Calculated properties

At the MACE-MPA-0+D3(BJ) (machine-learned potential) level, CsI2 (C2/m) (+4.5% shear strain between [010] and [100]) shows a lowest Γ-point phonon frequency excluding acoustic modes (imaginary reported as negative) of 17.92 1/cm.

At the DFT-r2SCAN level, LiZrBi (P4/nmm) (at the lattice parameters of ScZrBi) shows a lowest Γ-point phonon frequency excluding acoustic modes (imaginary reported as negative) of -47.05 1/cm.

At the DFT-r2SCAN level, LaMo2Si2C (P4/mmm) (+2.4% uniaxial strain along [110], other dimensions held) shows a lowest Γ-point phonon frequency excluding acoustic modes (imaginary reported as negative) of 112.9 1/cm.

When unstrained ZnSe (F-43m) is measured, the refractive index is 2.4 (at 2500 nm). When unstrained ZnSe (cubic, F-43m) is measured, the electronic permittivity is 5.9. At the PBEsol+U level, wurtzite ZnSe (P63mc) (under uniaxial strain of -0.5% in the [11-20] direction) shows a lowest Γ-point phonon frequency excluding acoustic modes (imaginary reported as negative) of 51.49 1/cm, a mean electronic dielectric constant ε_∞ of 7.045 and a n_avg (long-wavelength limit, mean over directions) of 2.654.